TiAlN2 (I41/amd), C trapped at a vacancy of Ti, C next to 1 N, one Al atom moved from its own site to a site of Ti, host N displaced off the lattice sites, including the vacancy's formation, C taken from CH4 with release of H2, removed Ti referred to the pure element by RPBE on rescaled r2SCAN geometries (remark: not checked against measurements; a site further from the vacancy may bind it more) -> solution energy (without zero-point energy) 7.83 eV, solution energy (with zero-point energy from r2SCAN) 7.33 eV
Ti2CN (I41/amd), one Cl atom captured by the C monovacancy, Cl coordinated by 6 Ti, 5 N and 7 C, one N atom moved onto a site of C, vacancy formation energy included, Cl supplied by HCl releasing H2, removed C referenced to elemental C by PBEsol on rescaled r2SCAN geometries (remark: not checked against measurements) -> solution energy (without zero-point energy) 2.38 eV, solution energy (with zero-point energy from r2SCAN) 2.40 eV